Computed values

We ran r2SCAN meta-GGA on Ge2Ni4Sc (P42/mnm) and found that its reflectance at 450 nm is 49 %, its reflectance at 550 nm is 56 %, its reflectance at 633 nm is 61 % and its reflectance at 650 nm is 61 %.
When Ti3IrGa2 (C2/c) is calculated with r2SCAN meta-GGA, the reflectance at 450 nm is 51 %, the reflectance at 550 nm is 54 %, the reflectance at 633 nm is 55 % and the reflectance at 650 nm is 55 %.
When Rh5SiTi2 (Pbam) is calculated with r2SCAN meta-GGA, the reflectance at 450 nm is 60 %, the reflectance at 550 nm is 56 %, the reflectance at 633 nm is 56 % and the reflectance at 650 nm is 56 %.
When Cu3Pt4Si (I4/mmm) is calculated with r2SCAN meta-GGA, the reflectance at 450 nm is 55 %, the reflectance at 550 nm is 55 %, the reflectance at 633 nm is 60 % and the reflectance at 650 nm is 59 %.
We ran r2SCAN meta-GGA on PtRhZr6 (R-3) and found that its reflectance at 450 nm is 62 %, its reflectance at 550 nm is 69 %, its reflectance at 633 nm is 64 % and its reflectance at 650 nm is 64 %.
When BaBi4In6 (P-6m2) is calculated with r2SCAN+rVV10, the reflectance at 450 nm is 65 %, the reflectance at 550 nm is 64 %, the reflectance at 633 nm is 66 % and the reflectance at 650 nm is 65 %.
We ran r2SCAN meta-GGA on Cd2PdSr (Cmcm) and found that its reflectance at 450 nm is 51 %, its reflectance at 550 nm is 64 %, its reflectance at 633 nm is 71 % and its reflectance at 650 nm is 70 %.
We ran r2SCAN meta-GGA on IrNb8 (I4/mmm) and found that its reflectance at 450 nm is 58 %, its reflectance at 550 nm is 64 %, its reflectance at 633 nm is 67 % and its reflectance at 650 nm is 68 %.
We ran r2SCAN meta-GGA on CuGa2Ni (Pnma) and found that its reflectance at 450 nm is 52 %, its reflectance at 550 nm is 59 %, its reflectance at 633 nm is 56 % and its reflectance at 650 nm is 55 %.
We ran r2SCAN meta-GGA on Li3Pd3Zn2 (R3m) and found that its reflectance at 450 nm is 57 %, its reflectance at 550 nm is 60 %, its reflectance at 633 nm is 65 % and its reflectance at 650 nm is 66 %.
When AuRu2Y5 (I4/mcm) is calculated with r2SCAN meta-GGA, the reflectance at 450 nm is 56 %, the reflectance at 550 nm is 60 %, the reflectance at 633 nm is 58 % and the reflectance at 650 nm is 58 %.
We ran r2SCAN meta-GGA on BLaRh3Sn (Cmcm) and found that its reflectance at 450 nm is 47 %, its reflectance at 550 nm is 49 %, its reflectance at 633 nm is 51 % and its reflectance at 650 nm is 50 %.
When Ag3CaIn3 (Pmmn) is calculated with r2SCAN meta-GGA, the reflectance at 450 nm is 67 %, the reflectance at 550 nm is 67 %, the reflectance at 633 nm is 71 % and the reflectance at 650 nm is 72 %.
We ran r2SCAN meta-GGA on AlRbSi (P4/nmm) and found that its reflectance at 450 nm is 48 %, its reflectance at 550 nm is 38 %, its reflectance at 633 nm is 37 % and its reflectance at 650 nm is 37 %.
We ran r2SCAN meta-GGA on BaYAuSi3 (Fmmm) and found that its reflectance at 450 nm is 46 %, its reflectance at 550 nm is 48 %, its reflectance at 633 nm is 45 % and its reflectance at 650 nm is 45 %.
When AlGe (Imm2) is calculated with r2SCAN meta-GGA, the reflectance at 450 nm is 44 %, the reflectance at 550 nm is 42 %, the reflectance at 633 nm is 53 % and the reflectance at 650 nm is 54 %.
When YRuRhSi2 (I-4m2) is calculated with r2SCAN meta-GGA, the reflectance at 450 nm is 40 %, the reflectance at 550 nm is 54 %, the reflectance at 633 nm is 50 % and the reflectance at 650 nm is 50 %.
We ran r2SCAN meta-GGA on CuSi2Ti (P4/nmm) and found that its reflectance at 450 nm is 50 %, its reflectance at 550 nm is 51 %, its reflectance at 633 nm is 56 % and its reflectance at 650 nm is 57 %.
When CuMg2Se3 (P63/mcm) is calculated with r2SCAN meta-GGA, the reflectance at 450 nm is 13 %, the reflectance at 550 nm is 10 %, the reflectance at 633 nm is 12 % and the reflectance at 650 nm is 13 %.
When GaLaMgSc (F-43m) is calculated with r2SCAN meta-GGA, the reflectance at 450 nm is 56 %, the reflectance at 550 nm is 57 %, the reflectance at 633 nm is 59 % and the reflectance at 650 nm is 59 %.
When CaGe2Rh4 (P42/mnm) is calculated with r2SCAN meta-GGA, the reflectance at 450 nm is 61 %, the reflectance at 550 nm is 61 %, the reflectance at 633 nm is 58 % and the reflectance at 650 nm is 58 %.
When Al3Au4Sn (Pmm2) is calculated with r2SCAN meta-GGA, the reflectance at 450 nm is 69 %, the reflectance at 550 nm is 70 %, the reflectance at 633 nm is 71 % and the reflectance at 650 nm is 72 %.
We ran r2SCAN meta-GGA on P3Pd4Y2 (I-4m2) and found that its reflectance at 450 nm is 44 %, its reflectance at 550 nm is 46 %, its reflectance at 633 nm is 47 % and its reflectance at 650 nm is 49 %.
We ran r2SCAN+rVV10 on Ta4BTe8 (Pbam) and found that its reflectance at 450 nm is 41 %, its reflectance at 550 nm is 39 %, its reflectance at 633 nm is 37 % and its reflectance at 650 nm is 37 %.